Computed values

Formula & Symmetry & Case & Method & Result \\
\hline
orthorhombic Zr3Si & Pmmn & - & r2SCAN & crystallographic density D_x 6.258 g/cm^3; average nearest-neighbor distance ⟨d_NN⟩ 2.914 Å; a-axis length 4.848 Å; b 5.833 Å; c 5.662 Å; ⟨d⟩ from the Zr site to its 12 NNs 3.070 Å \\
monoclinic W3Cu2Al4 & C2/m & - & HSE06 & calculated band-gap energy 0.00 eV \\
tetragonal Zr2Nb5 & I4/mmm & - & r2SCAN & mean density of states in a window of roughly ±0.2 eV centred on E_F 1.418 states/eV per atom \\
cubic Ir3Ge & Pm-3m & on the lattice of Ni3Ge & SevenNet-l3i5 (machine-learned potential) & compression modulus 992 GPa \\
Si3Ge5 & R3m & - & r2SCAN & enthalpy of formation 0.01 eV per atom \\
Na2TlBr3 & Immm & - & RS-DDH & calculated E_g^dir 4.832 eV \\
orthorhombic CuNi2AuIn2 & Cmmm & +3% uniaxial strain along [001], other dimensions held & PET-OMAD-S (machine-learned potential) & ΔE vs. the undeformed cell 8.744 meV/atom; longitudinal stress in uniaxial tension (+) or compression (−) 5.346 GPa \\
hexagonal Sn4B2TeSe & P-6m2 & on the lattice of Sn4C2TeSe & HSE12 & mean density of states in a window of roughly ±0.2 eV centred on E_F 0.276 states/eV per atom \\